Simulation summary

BaSnHf<sub>2</sub>O<sub>6</sub> (space group P4/mmm)
functional: PBE
remark: doubtful: it includes the strain energy of another functional's geometry
ΔH<sub>f</sub>: -3.0 eV per atom